r2SCAN+rVV10 shifted to the HSE06 gap predicts that Br₅HfIRb₂ (space group I4mm, tetragonal) has a refractive index n (λ → ∞) of 1.91, a high-frequency relative permittivity of 3.66, a 589 nm refractive index of 1.98, a birefringence Δn at long wavelengths of 0.023, a birefringence at a wavelength of 589 nm of 0.031 and an Abbe value of 18.
r2SCAN shifted to the HSE06 gap gives K3Lu(BO3)2 (space group Pnnm) a refractive index n (λ → ∞) of 1.64, a high-frequency relative permittivity of 2.68, a 589 nm refractive index of 1.65, a birefringence Δn at long wavelengths of 0.034, a birefringence at a wavelength of 589 nm of 0.035 and an Abbe value of 59.
r2SCAN shifted to the HSE06 gap+SOC gives GaKPo₂ (space group I4/mcm, tetragonal) a refractive index n (λ → ∞) of 3.15, a high-frequency relative permittivity of 9.94, a 589 nm refractive index of 3.05, a birefringence Δn at long wavelengths of 0.556, a birefringence at a wavelength of 589 nm of 0.861 and an optical absorption edge at 1 μm⁻¹ (direct transitions only) of 1.38 eV.
r2SCAN+U+rVV10 shifted to the HSE06 gap predicts that CrF₃H₃N (space group Aem2, orthorhombic) has a refractive index n (λ → ∞) of 1.56, a high-frequency relative permittivity of 2.44, a 589 nm refractive index of 1.58, a birefringence Δn at long wavelengths of 0.049, a birefringence at a wavelength of 589 nm of 0.053 and an Abbe value of 60.